r2SCAN meta-GGA run on rhombohedral InKO2 in R-3m, Si_In, 1 in 7 finished: ΔE_sub = 0.0 eV